Task: estimate the r2SCAN+rVV10 result for CaInGaBi (Pmmm).
Answer: interband ε2 (3 eV) 9.3 and interband ε2 (5 eV) 4.7

Q: What does r2SCAN+rVV10 give for La4AsPS2 (P2/m)?
A: The interband ε2 (0.5 eV) is 3.3, the interband ε2 (0.75 eV) is 1.1, the interband ε2 (1 eV) is 0.50, the interband ε2 (1.25 eV) is 0.29, the interband ε2 (1.5 eV) is 0.25 and the interband ε2 (2 eV) is 0.87.

Task: estimate the r2SCAN result for CaHfNi4Si4 (P4/mmm).
Answer: interband ε2 (3 eV) 9.3 and interband ε2 (5 eV) 8.2

Q: What does r2SCAN give for Ti6AlSn (P-6m2)?
A: The interband ε2 (0.5 eV) is 85, the interband ε2 (0.75 eV) is 53, the interband ε2 (1 eV) is 43, the interband ε2 (1.25 eV) is 30, the interband ε2 (1.5 eV) is 23 and the interband ε2 (2 eV) is 26.

Q: What does r2SCAN give for Ir2CrAl (P4/mmm)?
A: The interband ε2 (0.5 eV) is 41, the interband ε2 (0.75 eV) is 43, the interband ε2 (1 eV) is 30, the interband ε2 (1.25 eV) is 30, the interband ε2 (1.5 eV) is 35 and the interband ε2 (2 eV) is 23.

Task: estimate the r2SCAN result for Nb5Rh6Au (Immm).
Answer: interband ε2 (0.5 eV) 117, interband ε2 (0.75 eV) 92, interband ε2 (1 eV) 65, interband ε2 (1.25 eV) 49, interband ε2 (1.5 eV) 40 and interband ε2 (2 eV) 32

Task: estimate the r2SCAN result for PdPtIn (P21/m).
Answer: interband ε2 (0.5 eV) 38, interband ε2 (0.75 eV) 18, interband ε2 (1 eV) 16, interband ε2 (1.25 eV) 16, interband ε2 (1.5 eV) 18 and interband ε2 (2 eV) 13

Task: estimate the r2SCAN result for Mg3Ga (I4/mmm).
Answer: interband ε2 (3 eV) 5.9 and interband ε2 (5 eV) 1.2